Computed values

gas-phase abstraction MoCp2Cl2 + SiH3 → MoCp2Cl + SiH3Cl | ωB97X-D3(BJ) | Hirshfeld atomic charge of molybdenum in product 1: 0.41 e | Si–Cl internuclear separation for the new bond in the second-listed product: 2.05 Å | second-product Mayer bond order for the newly created Si–Cl bond: 1.13 | Hirshfeld partial charge q(Si) in the second product: 0.34 e